Simulation summary

Calculations on Hf$_{3}$TaSi$_{8}$ [C222] with PET-OMat-S (machine-learned potential) yield a cell volume per atom of 15.8 Å³ per atom.

Calculations on PbTiS$_{3}$ [Amm2] with DFT-LDA yield a formation energy from the elements of -1.06 eV per atom.